With HSE06 hybrid DFT, we obtain for a neutral tellurium vacancy (site 1 of 2) in Pb8S3SeTe4 (space group R-3m) (relative to the pure elements, supercell of 32 atoms) a formation energy of 2.23 eV.